Compound; Case; Method; Remark; Result
O vacancy with added Cl near the SiO2/Si(001) interface (model 2); 0.8 Å from interface 1 on the Si side; HISS; "one site in one model; the passivant doesn't stay bonded at the defect; not checked against measurements"; BE relative to gas-phase atomic Cl (EC − EF = 0 in Si, positive = favorable binding) 2.10 eV
Cl-decorated V_N near the interface between SiO2 and the polar GaN surfaces; interface 1 (SiO2 on Ga-polar GaN(0001)), 1.3 Å into the GaN; HSE06 hybrid DFT; "one site in one model; the defect moves or rebonds away from this site; includes a wider rearrangement of the stack; its rebonding leaves an atom further out short of a bond; not checked against measurements"; energy required to remove the Cl atom to a free neutral atom at fixed defect charge +2 2.57 eV
Si dangling bond (backed by three O) with added Cl near the interface of SiO2 on Si0.75Ge0.25(001) strained to Si; 3.6 Å into the a-SiO2 from interface 2; HSE06 hybrid DFT; "one site in one model; the site was built around H, so may be tight; a lower structure may be missing; not checked against measurements"; "energy required to remove the Cl atom to a free neutral atom at fixed defect charge 0 4.92 eV; E_bind(Cl) (relative to the isolated atom, εF at the VBM of Si0.75Ge0.25, positive if exothermic) 4.92 eV; chlorine binding energy referenced to the isolated atom (Fermi energy at the center of the Si0.75Ge0.25 bandgap, positive if favorable) 4.92 eV; Cl removal energy referenced to the free atom at EF = Ev + Eg of Si0.75Ge0.25 (positive if bound) 4.92 eV"